compound, space group, experiment, theory, result
wurtz-kesterite Ag2ZnSiS4, -, "band gap = 3.28 eV (monoclinic, direct), optical gap = 3.28 eV, density = 4.366 g/cm³ (monoclinic, calculated from X-ray cell)", r2SCANh, calculated direct gap Eg^dir 3.06 eV; calculated band gap including spin-orbit coupling 2.93 eV; mass per unit volume 4.35 g/cm³; E_hull (compound itself excluded from the hull) -18 meV atom⁻¹
copper platinum oxide Cu3PtO6, Cmmm, -, DFT-r2SCAN, mass per unit volume 7.79 g/cm³; E_hull (compound itself excluded from the hull) 142 meV atom⁻¹; cohesive energy (E_coh) 3.95 eV/atom; DOS at the Fermi level 0.28 per eV per atom